DFT results

Task: estimate the HSE06 result for a Br-on-Cl substitution (site 2 of 3) in Cs$_5$Nb$_2$S$_4$Cl$_9$ (Immm) (1 in 18).
Answer: computed largest eigenvalue gap in the neighborhood of the Fermi level 2.874 eV and computed occupied-unoccupied gap 2.874 eV